Simulation summary

Formula & Symmetry & System & Functional & Remark & Binding energy of the first direct exciton [eV] & Photon energy of the first optically allowed exciton resonance [eV] & Index of refraction at 589 nm (excitons included) \\
\hline
LuSi$_2$TaO$_8$ & I$\bar{4}$m2, #119 & - & HSE06+BSE & doubtful & 0.898 & 4.451 & 2.062 \\
CdHfF6 & Fm-3m & at 16 GPa & HSE06+BSE & - & 2.307 & 7.172 & 1.498 \\